Calculated properties

Mg3Y3AgCuZn (P3, no. 143), tin dopant on a zinc site (Sn_Zn), substitution level 1/6; r2SCAN+SOC (remark: doubtful: it includes the strain energy of another functional's geometry); energy of substitution -1.21 eV
PbBiO2F (P21/m, no. 11), (001) face, 14.4 Å thick film; HISS; calculated lowest direct bandgap 3.934 eV
ordered HgSe0.2Te0.8 (I-4, no. 82), (100) face, 20.3 Å thick film; PBEsol; E_vac − E_VBM 5.01 eV
RbAgS3, film, in (001) orientation,, ≈10-Å-thick layer, indices in the ordered crystal's lattice basis; PBEsol; lattice parameter a 6.130 Å; unit-cell parameter b 12.03 Å; average nearest-neighbor distance 2.387 Å; vertical distance between the top and bottom atoms 9.550 Å
Ag5Ga4 (I4/mmm, no. 139), (110) face, 21.0 Å thick film; WC (remark: doubtful: the cells may differ in a second way, such as a distortion that only some of them made, so their differences needn't come from the stated change); work function 4.27 eV
NiAg2Cu5 (R3m, no. 160); r2SCAN+rVV10 (remark: doubtful: it includes the strain energy of another functional's geometry); formation enthalpy 0.15 eV atom⁻¹
Ag2PbBr4 (C2/m, no. 12), (110) face, 8.5 Å thick film; HSE03; E_vac − E_VBM 6.82 eV
TaRh6Pt5 (Cmmm, no. 65), neutral tantalum on the platinum site (Ta_Pt) (site 2 of 3), 36-atom supercell, referenced to the pure elements; PBEsol; energy of formation -1.12 eV
Y2ZnIn (P4/mmm, no. 123); r2SCAN; lattice parameter a 3.636 Å; c-axis length 7.409 Å; volumetric mass density 6.067 g/cc; average nearest-neighbor distance 3.132 Å; shortest nearest-neighbor distance 3.093 Å
α-V2O5, zirconium dopant on a vanadium site (Zr_V), substitution level 1/8; r2SCAN; lattice parameter a 3.543 Å; unit-cell parameter b 12.20 Å; c-axis length 4.112 Å; average of the 5 shortest interatomic distances from the doping site 2.070 Å; relative change in volume per atom -0.317 %
TiV6Mn2 (C2/m), (100) surface, 13.2 Å film; r2SCAN+rVV10; work function 4.23 eV
V2MoWPd8 (I4/mmm, no. 139); OFR2; calculated E_gap 0.00 eV
Sc14HfTi (Amm2), neutral Hf interstitial, 32-atom cell, from the pure elements; optB88-vdW (remark: doubtful: it includes the strain energy of another functional's geometry); energy of formation 1.55 eV
Pt2NiZn (P4/mmm), Mn substituting for Ni, 1 in 8; r2SCAN; near-Fermi-level density of states (DOS, window half-width ≈ 0.4 eV) 0.625 states/eV per atom; spin polarisation near the Fermi level -34.70 %; largest atomic spin magnetic moment 3.980 Bohr magnetons
Ni3Si4 (C2/m, no. 12), (001) face, 4.5 Å thick film; r2SCAN; work function 4.55 eV
CrPt5, (010) film, about 12 Å thick, with Ni for the outermost Pt; PBEsol+SOC; near-Fermi-level density of states (DOS, window half-width ≈ 0.2 eV) 1.354 states/eV per atom; largest atomic spin magnetic moment 2.166 Bohr magnetons; largest orbital moment magnitude on any atom 0.065 Bohr magnetons
Sn3Si2GeN8 (Cm); SevenNet-l3i5+D3(BJ) (machine-learned potential); highest Γ-point phonon frequency of the simulation cell 816.0 cm^-1; mixing enthalpy with respect to Imm2 Sn3Ge3N8 and Imm2 Sn3Si3N8 15.89 meV per atom
LiSnBr3 (R3c, no. 161), (11-20) face, 14.4 Å thick film; PBEsol; surface energy σ 0.18 J/m^2
BaMg6AgAu3 (Amm2, no. 38); PBEsol; V/N 21.5 A^3/atom
LiSr2Fe2N3 (C2/c, no. 15), cobalt dopant on an iron site (Co_Fe), substitution level 1/8; HSE06; lattice parameter a 6.610 Å; unit-cell parameter b 11.44 Å; c-axis length 6.613 Å; average of the 3 shortest interatomic distances from the doping site 1.920 Å; relative change in volume per atom -0.385 %
NiTa2S6, neutral S vacancy (next to 1 Ni) in a sheet, 27-atom cell; PBEsol (remark: doubtful); net spin magnetisation per cell 0.384 Bohr magnetons
YNbSe4 (C2/c, no. 15); AM05; near-Fermi-level density of states (DOS, window half-width ≈ 0.4 eV) 0.142 states/eV per atom
LiAcSbH (P3m1, no. 156), neutral actinium interstitial (Ac_i), 32-atom supercell, referenced to the pure elements; BEEF-vdW; energy of formation 6.39 eV
Sc2BiSe (R-3m, no. 166), (10-10) face, 4.6 Å thick film; r2SCAN (remark: doubtful); work function 4.22 eV
Fe5Pt2Pd2Ni (P4mm, no. 99), (110) face, 5.6 Å thick film; HSE12; near-Fermi-level density of states (DOS, window half-width ≈ 0.2 eV) 0.227 states/eV per atom; largest atomic spin magnetic moment 3.628 Bohr magnetons
Ti6Al2C (Fm-3m, no. 225), (111) face, 4.7 Å thick film; r2SCAN; net magnetic moment μ 0.88 Bohr magnetons per atom
Mg7Sc (I4/mmm, no. 139), neutral magnesium monovacancy (V_Mg) (next to 12 Mg), supercell of 72 atoms; PBEsol; near-Fermi-level density of states (DOS, window half-width ≈ 0.4 eV) 0.571 states/eV per atom
ordered Hf0.5Ti1.5P (I4mm, no. 107); HSE06; near-Fermi-level density of states (DOS, window half-width ≈ 0.2 eV) 0.404 states/eV per atom
Cs2Ga2As2O (C2/m, no. 12), (110) face, 11.4 Å thick film; HISS+SOC; calculated lowest direct bandgap 2.234 eV
K2NiF4-type Ca2SiO4 (I4/mmm), Ru substituting for Ca, 1 in 10; HSE06; calculated largest energy gap near the Fermi level 2.929 eV; calculated HOMO-LUMO energy gap ΔEHL 2.929 eV; net spin magnetisation per cell 4 Bohr magnetons; largest atomic spin magnetic moment 3.320 Bohr magnetons
MnAl10Au2 (C2/m, no. 12), distant dopant pair; TM; near-Fermi-level density of states (DOS, window half-width ≈ 0.4 eV) 0.441 states/eV per atom; spin polarisation near the Fermi level -22.52 %; net spin magnetisation per cell 1.726 Bohr magnetons; largest atomic spin magnetic moment 1.807 Bohr magnetons
Zr2Pd9Ge (P4/mmm, no. 123), scandium dopant on a zirconium site (Sc_Zr), substitution level 1/4; PBEsol (remark: doubtful: the average over energy may be far from the value at the Fermi level itself, and can even change the other way); near-Fermi-level density of states (DOS, window half-width ≈ 0.4 eV) 0.266 states/eV per atom